Simulation summary

Task: estimate the r2SCAN+DMFT at 600 K with U = 3.4 eV and a fixed double counting result for Co3Pt intermetallic [I4/mmm] (u: 3.4, double counting: fixed, bands: r2scan, kelvin: 600).
Answer: sensitivity of the electrical resistivity to a factor-of-ten decrease in the assumed scattering rate 55 %

Q: What does r2SCAN+DMFT at 600 K with a fixed double counting give for the calcium iron arsenide CaFe2As2 [I4/mmm] (double counting: fixed, bands: r2scan, kelvin: 600)?
A: The sensitivity of the electrical resistivity to a factor-of-ten decrease in the assumed scattering rate is 19 % and the electronic thermal conductivity κ_e in the paramagnetic state at 600 K from DMFT is 7.2 W/(m K).